First-principles data

Within PBEsol, the point defect Sr_{Ti} (6-fold site) in ε-TiO (1 in 18) is found to have a DOS within ~0.4 eV of E_F of 0.197 states/eV per atom.
A neutral N vacancy (site 2 of 4) in HfTi2N3 in P-1 (24-atom cell) was studied in HSE06, where its DOS within ~0.4 eV of E_F equals 0.313 states/eV per atom.
Within HSE06, the point defect Ag_{Cu} in Ti6RhCu in No. 69 (1 in 4) is found to have a substitution energy E_sub of 0.6 eV.
A two-dimensional crystal of TiP2O6F2 in No. 147 (1 layer) was studied in HSEsol, where its calculated E_g (direct) equals 4.999 eV.